First-principles data

NiTe₃ in P2/m, monoclinic was studied in r2SCAN+rVV10, where its net spin moment equals 0.00 μ_B/atom.
Within HSE06 hybrid DFT, BrCl₂Ga in Fddd, orthorhombic is found to have a calculated direct gap Eg^dir of 4.26 eV and a calculated band gap with SOC of 4.08 eV.